First-principles data

[HISS] N4Sc2W (space group Fddd, No. 70): theoretical bandgap = 2.29 eV